Calculated properties

transition-state theory on rev-vdW-DF2//r2SCAN+rVV10 (no better than guessing on published processes) predicts that the initial uptake of dimethylbis(methylcyclopentadienyl)hafnium with no inhibitor on amorphous Si3N4 with 4.3 NH2/nm² and 4.3 NH/nm² vs amorphous SiO2 with 4.1 OH/nm² (precursor at 10 Pa) (remark: this method missed its lab check on sticking probabilities; first steps on ideal surfaces, not a film's selectivity; one patch of a glass that a learned potential made; the slab has a lower form; this approach missed its lab check on selectivity) has a lg of the rate of uptake on Si3N4 divided by the rate of uptake on SiO2, T = 150 °C of -9.1, a lg of the rate of uptake on Si3N4 divided by the rate of uptake on SiO2, T = 250 °C of -7.5 and a lg of the rate of uptake on Si3N4 divided by the rate of uptake on SiO2, T = 350 °C of -6.5.